Simulation summary

Q: What does optB86b-vdW on r2SCAN geometries give for Ru impurity in cubic CoSi2 (cobalt disilicide) (Fm-3m, cubic) (chemical potentials bounded by the elemental phases or spontaneous vacancy formation, competing compounds not considered) (remark: the same calculation in r2SCAN missed its lab check; this route is in doubt)?
A: The equilibrium Ea for Co-vacancy-assisted diffusion from the ground-state site, Co-rich is 5.38 eV and the equilibrium activation energy for diffusion by the Co vacancy mechanism, relative to its most stable site (Si-rich limit) is 2.79 eV.